Simulation summary

crystal & space group & method & formation energy referenced to the Cc phases of Ge$_{2}$N$_{2}$O and Si$_{2}$N$_{2}$O [meV/atom] \\
\hline
SiGeN$_{2}$O & P1 & MACE-MPA-0 (machine-learned potential) & 0.157 \\